compound  space group  case  method  remark  result
Pd substituting for one Nb atom at a depth of 3.3 Å in Si-terminated NbSi2(10-12)  -  -  rev-vdW-DF2  -  signed vertical distance of Pd above the clean slab's top atoms -3.46 Å; Pd displacement from the ideal lattice site 0.19 Å; Pd–Si NN distance 2.51 Å; AIM atomic charge q_Pd -0.64 e; maximum host-atom displacement 0.26 Å
non-crystalline SnO2  -  reaction Sn-O + H2O → Sn-OH + H-O of one molecule with one Sn-O bond, representative scissile bond of 2.05 Å, attacked Sn center 6-fold coordinated by O, departing O 3-fold by Sn, angled 102° and 130° from that bond  r2SCAN on r2SCAN+rVV10 geometries  barely checked against measurements; a learned potential made the glass; other bonds change too; probably about 0.2 eV too low, to judge by coupled cluster on molecules; the search is unsure in glasses with a metal; includes the molecule's move from another atom, where it may react more easily; the attacked bond doesn't fully break  reaction barrier measured from the molecule's most stable state beside the bond 0.09 eV
gaseous allyl  -  name: allyl radical  G0W0@ωB97X-D3(BJ)//ωB97X-D3(BJ)  not checked against measurements  binding energy of occupied level 1, counted from the highest, with levels of like energy grouped 8.1 eV; binding energy of occupied level 2, counted from the highest, with levels of like energy grouped 10.7 eV; binding energy of occupied level 3, counted from the highest, with levels of like energy grouped 11.8 eV; binding energy of occupied level 4, counted from the highest, with levels of like energy grouped 13.2 eV; binding energy of occupied level 5, counted from the highest, with levels of like energy grouped 13.8 eV; binding energy of occupied level 6, counted from the highest, with levels of like energy grouped 15.2 eV
cubic Y2O3  Ia-3  Sc migration by the vacancy mechanism, path: the lowest for long-range travel, on Y's site, paired with a vacancy of Y, charge -3  GGA-PBEsol  not checked against measurements  activation energy for migration 2.59 eV
O absorbed interstitially just under the (10-11) surface of Ru  -  most favorable subsurface site in the 2.15–4.3 Å depth range for the most weakly adsorbed atom at a coverage of 15.1 O atoms per nm² (10 per supercell), the rest left on the surface  rev-vdW-DF2  -  largest atomic displacement in the host lattice caused by all the cell's oxygen atoms together 0.39 Å; O-induced host strain energy (supercell total for all O atoms) 2.97 eV
α-quartz SiO2  P3221  C on O's site next to interstitial Li, net spin 0 μB at charge +3 and 1 μB at charge +2  HISS  the same atoms are lower as another defect; one charge is never the lowest (negative U); the pair isn't bound at some charges; an unsure charge correction; such barriers missed their lab check, and real ones can be far lower  classical activation energy for hole capture at charge +2, from the CC diagram 0.04 eV; Marcus hole-capture barrier, q = +2 0.03 eV
the aqueous conversion of [CuI2(H2O)3] (square pyramidal, doublet) to [CuI2(H2O)4] (octahedral, doublet)  -  balanced by liquid water  PBE0-D3(BJ)/SMD//B3LYP-D4 with no outer waters  not checked against measurements  Gibbs energy change under standard-state conditions at 25 °C 12.4 kJ/mol
molybdenite (MoS2)  No. 194  N replacing S (N_S), total magnetic moment 1 μB for q = 0 and 0 μB for q = -1  HSE  -  mass-weighted displacement ΔQ between charge states 0 and -1 0.51 amu^½ Å; maximum atomic displacement between charge states 0 and -1 0.04 Å
surface step HCOOH* → HCO* + OH* on Rh (211) precovered by 1.7 (Cp) per nm²  -  cell cross-section 1.78 nm^2  RPBE//rev-vdW-DF2  not checked against measurements; the search may have missed a lower arrangement of the layer  reaction energy for separately adsorbed reactants and products -0.57 eV
rutile TiO2  No. 136  complex of Mg replacing Ti and a missing O atom (Mg_Ti–v_O), charge -1, spin 1/2, about C1 symmetry, nucleus: Ti with 6 O at 1.88 to 2.02 Å, 2.93 Å from the atom with the most spin  HSE  hardly checked against measurements for such a metal; the orbital term is left out, and may be large  dipolar hyperfine constant T for ⁴⁷Ti (A∥ = a_iso + 2T) -0.71 MHz
α-Al2O3  -  complex of Ca replacing Al and Zr replacing Al (Ca_Al–Zr_Al), charge -1, spin 1/2, about C3 symmetry, nucleus: Al with 6 O at 1.84 to 2.01 Å, 3.53 Å from the atom with the most spin, mean of 3 alike  HSE  -  quadrupole coupling constant CQ(²⁷Al) -4.83 MHz; ηQ 0.55; Voronoi spin population of the atom 0.001 electrons; p-projected spin magnetization within the atom's PAW sphere 0.001 electrons
gaseous Ti(MeCp)I3  -  name: triiodo(methylcyclopentadienyl)titanium  binary-encounter-Bethe (BEB) theory on G0W0 levels//ωB97X-D3(BJ)  not checked against measurements  peak total electron-impact ionisation cross-section 35.1 Å²; electron energy E_max at peak ionization cross section 61 eV
germanium monovacancy near the interface of GeO2 with the (001) face of germanium  -  Ge region, 5.1 Å from interface no. 1, 4 Ge in the site's first coordination shell, εF at the Ge valence band top, atoms exchanged with elemental Ge  HISS  one site in one model; a nearby site is lower; a lower state of another sort isn't counted; not checked against measurements  defect formation energy in charge state -4 6.55 eV
Co65Ta35 (amorphous)  -  melt-quenched, aligned starting moments  GGA-PBEsol  from only two cells; a learned potential made the glass  typical dNN(Ta–Ta) 2.90 Å; typical d(Ta–nearest Co) 2.41 Å; typical dNN(Co–Co) 2.34 Å
Ge(OH)F2-OSiH3 + H2O (aqueous Ge–O cleavage, SiGe oxide cluster model)  -  3 additional explicit water molecules, pure water, associative mechanism  ωB97M-V/C-PCM//B3LYP-D4  this method missed its lab check; no saddle was found, so a constrained structure stands in for it; in ωB97M-V/SMD it lies below a neighboring minimum, so is no barrier from that side  Gibbs free energy change at 25 °C from the separated reactants to transition state 1 (Ge-O bond-forming step) 14.5 kJ/mol
chemisorbed B on the Si-terminated (112) facet of tetragonal WSi2  -  B at 1.2 at./nm², strongest binding site  RPBE on rescaled rev-vdW-DF2 geometries  the same calculation in rev-vdW-DF2 missed its lab check on pure metals; metastable, as a structure with a displaced host atom lies lower  ΔE_B = E(B*) + (3/2) E(H2, gas) − E(*) − E(BH3, gas) 0.37 eV
bare Cu(111) surface  -  C atom (bonded to 3 H and N) of intact adsorbed HNEtMe, 1.14 nm⁻² coverage  RPBE ΔSCF on r2SCAN+rVV10 geometries  its lab check passed, but had no case like this  EB(C 1s) (EF = 0, calibrated to one experimental line) 285.81 eV
CH3 adsorbed on the CH2CHCH2-precovered (2.9 nm⁻²), Al/Ir-terminated IrAl(110) surface  -  cell cross-section 1.02 nm^2  optB88-vdW//rev-vdW-DF2  the same calculation in rev-vdW-DF2 missed its lab check on clean surfaces  ΔE_ads (negative for stable adsorption) -2.03 eV; change in adsorbate binding energy from the clean surface (positive = weakened, negative = strengthened) -0.04 eV
unpassivated clean GaSb(110) surface  -  reaction In(CH3)3(g) → In(CH3)2* + CH3* (dissociative adsorption; In(CH3)2 goes to the Sb atom and CH3 to the Ga atom) at two bonded surface atoms (bare Ga and bare Sb), periodic surface cell, 1.58 nm²  r2SCAN+rVV10  -  In-Sb bond length of the newly formed bond in the product 2.83 Å; C-Ga bond length of the newly formed bond in the product 1.98 Å
bixbyite In2O3  No. 206  complex of a missing In atom and a F interstitial defect (v_In–F_i), 6-fold O-coordinated In site, mean distance 2.19 Å, total magnetic moment 1 μB for q = -1 and 0 μB for q = -2  DD-r2SCAN  one charge is never the lowest (negative U); the same atoms are lower as another defect; it has rearranged away from the named sites  mass-weighted displacement ΔQ between charge states -1 and -2 13.57 amu^½ Å; maximum atomic displacement between charge states -1 and -2 2.18 Å
a-InGaZnO (In:Ga:Zn = 10:1:1)  -  In atom (bonded to 5 O and 1 H; to 5 O without the defect; 1.99 Å from the defect) at an O vacancy holding one H (charge -1; as H on metal; the missing O was bonded to 3 In and 1 Zn; nearest metals In at 2.1 Å, In at 2.1 Å, Zn at 2.2 Å, In at 2.6 Å and Zn at 3.7 Å)  r²SCAN  not checked against measurements; a learned potential made the glass; it may ionize in a larger cell; metals trap two of the electrons, and in HSE06 such forms are almost never as stable as charge +1; without the cell's charged background, about 0.2 eV higher per unit of positive charge; with the core hole its sign may differ  initial-state In 1s core-level binding energy shift relative to the In average in the defect-free film -0.19 eV; defect-induced initial-state shift in the In 1s binding energy of the same atom -0.37 eV
single Hf atom adsorbed on Fe(100)  -  -  transition-state theory on r2SCAN+rVV10 with RPBE's prefactor  this method missed its lab check on barriers; the prefactor is assumed, and may be tenfold off  surface exchange rate per path for the adatom at 25 °C 0.013 s⁻¹; surface exchange rate per path for the adatom at 100 °C 8.8 s⁻¹; surface exchange rate per path for the adatom at 250 °C 15000 s⁻¹; surface exchange rate per path for the adatom at 400 °C 920000 s⁻¹
ferroelectric LiTaO3  No. 161  Gd replacing Ta (Gd_Ta)  r²SCAN  -  closest gadolinium–oxygen distance, charge state +2 2.12 Å; off-center displacement of Gd (charge state +2) 0.11 Å; closest gadolinium–oxygen distance, charge state -1 2.16 Å; off-center displacement of Gd (charge state -1) 0.04 Å; closest gadolinium–oxygen distance, charge state -2 2.16 Å; off-center displacement of Gd (charge state -2) 0.08 Å
reaction AlH3* + CuCl* → AlH3Cl* + Cu* on Al/Cu-terminated η2-CuAl(001) (axes b < c < a)  -  -  rev-vdW-DF2  a lower path, on which other bonds change too, may exist  r(Cu···Cl) of the scissile bond in the transition structure 2.15 Å; forming Al-Cl bond distance at the TS 3.82 Å; transition-state imaginary-mode wavenumber with immobile slab atoms, sign dropped 35 cm-1; Bader charge on the adsorbate in the transition state (net) -1.34 e; zero-point energy correction to the forward activation energy -0.01 eV
wurtzite GaN  -  complex of Be replacing Ga and a missing Ga atom (Be_Ga–v_Ga), total magnetic moment 2 μB for q = 0 and 3 μB for q = -1  HISS  the same atoms are lower as another defect; may be a broken-symmetry spin state; the spin is unsure; such values missed their lab check  lattice relaxation energy in charge state 0, starting from the relaxed structure of charge state -1 0.72 eV; HR factor, q = 0, starting at the q = -1 geometry 18; effective vibrational quantum ħΩ at charge 0 along the generalized coordinate Q between charge states 0 and -1 35 meV; lattice relaxation energy in charge state -1, starting from the relaxed structure of charge state 0 0.68 eV; HR factor, q = -1, starting at the q = 0 geometry 16; effective vibrational quantum ħΩ at charge -1 along the generalized coordinate Q between charge states 0 and -1 36 meV
the reaction Si3H8* → SiH3SiH2* + SiH3* on Si-terminated CoSi2(111) precovered with 5.4 Co per nm²  -  1.12 nm² cell  r2SCAN+rVV10//rev-vdW-DF2  the same calculation in rev-vdW-DF2 missed its lab check on clean surfaces' barriers; may include the slab's own magnetism; a pose with a barely broken bond is lower; an adsorbed state may be short-lived; it may split as it lands; the program warned about an electronic state; the path may rise further; only an estimate, as no saddle converged  energy barrier for the surface reaction from the adsorbed initial state 0.35 eV
A-La2O3  -  Sn replacing La (Sn_La), charge 0, spin 1/2, about C3v symmetry, nucleus: O with 4 La at 2.36 to 2.47 Å, 3.95 Å from the atom with the most spin  HSE  this charge is never the stable one  isotropic hyperfine interaction with the oxygen-17 nucleus -3.01 MHz; ¹⁷O dipolar hyperfine coupling T (A∥ = a_iso + 2T) -1.69 MHz; ¹⁷O quadrupolar coupling constant CQ -0.45 MHz; ηQ 0.00; Voronoi spin population of the atom 0.021 electrons; p-projected spin magnetization within the atom's PAW sphere 0.008 electrons
Ti2AlN  No. 194  mode I cleavage on (10-10), MAX-phase structure, a corrugated cut whose sides interlock by 0.86 Å, with Al outermost on both sides  PBEsol on rescaled r2SCAN geometries  not checked against measurements  relaxed cleavage energy (sum over both faces, 1×1 cell) 3.99 J m-2
zincblende GaP  No. 216  complex of Cd replacing Ga and Mg replacing Ga (Cd_Ga–Mg_Ga), charge -1, spin 1/2, about Cs symmetry, nucleus: P with 4 Ga at 2.35 to 2.37 Å, 3.75 Å from the atom with the most spin, mean of 2 alike  PBEsol on HSE06 geometries  -  Voronoi spin population of the atom 0.018 electrons
amorphous InGaZnO4 with 6.9 OH per nm²  -  loss peak (mostly the O-H stretch of OH bonded to Ga) in the infrared difference spectrum (after less before, reacting groups only, field normal to the surface, 20 cm-1 line width) of the step O-H* + O-ZnEt* → (O)2Zn* + C2H6 (earlier: ZnEt2 binds at O-H and loses Et as C2H6), 1.2 nm² cell  r2SCAN+rVV10  such values missed their lab check in r2SCAN+rVV10; one small patch, and a learned potential made the glass; the product may have lower forms  band position (harmonic approximation) 3813 cm-1
4H-SiC  -  complex of B replacing C and Sc replacing Si (B_C–Sc_Si), 4H polytype, charge -1, spin 1/2, on the hexagonal site of C and the quasi-cubic site of Si, about Cs symmetry, nucleus: B with 3 Si at 1.90 to 1.91 Å and 1 Sc at 2.15 Å, part of the defect and with the most spin  HSE  in a test radical the isotropic part was over 25% off the all-electron value  smallest-magnitude principal value of the ¹¹B hyperfine tensor 5.93 MHz; ¹¹B principal hyperfine component A2 (intermediate in magnitude) 6.20 MHz; boron-11 HFC principal value (largest in magnitude) 116 MHz; core polarisation term of the ¹¹B isotropic HFCC -48.8 MHz
the reaction SiH3SiH2* → SiH3* + SiH2* on Si-terminated Mo3Si(110) precovered with 5.9 O per nm²  -  1.35 nm² cell  harmonic transition-state theory on optB88-vdW//rev-vdW-DF2  the same calculation in rev-vdW-DF2 missed its lab check on clean surfaces' barriers; the layer rearranges into a higher form than its reference, and a lower one may exist  base-10 logarithm of the per-site reverse rate constant in s⁻¹ at 300 °C and unit coverages 7.1